Computed values

Crystal & Space group & Case & Theory & Volume [Å³/atom] \\
\hline
Rh₃FeMg₆B₂₀ & Pm & - & r2SCAN & 9.4 \\
Ru₂TaZr & P4/mmm & - & r2SCAN & 16.4 \\
GaSc₂C MAX phase & - & - & r2SCAN & 17.2 \\
Ga₁₁Ru₄Mg & P2/m & - & r2SCAN & 17.7 \\
LaLiH₂O & Pnma & - & r2SCAN & 10.5 \\
SnZr₂C MAX phase & P6₃/mmc & - & r2SCAN & 18.1 \\
ordered HfSn₀.₅Si₀.₅ & Pmma & - & r2SCAN & 19.7 \\
Ni₂Mg₈Li₉ & Cmmm & - & r2SCAN & 18.1 \\
Zr₂PdAsTe₂ & R3m & - & r2SCAN & 24.2 \\
Si9P4S12 & P-43m & no spin & HSE06 & 46.5 \\
LuGe2 & I41/amd & - & r2SCAN & 20.1 \\
Ag14Co16Mn4TeO42 & P3 & - & r2SCAN+U+rVV10 & 10.8 \\